Simulation summary

Compound, Space group, System, Theory, E_f [eV atom⁻¹]
PbMn2F6, P-31m, ferromagnetic order, optB88-vdW, -2.6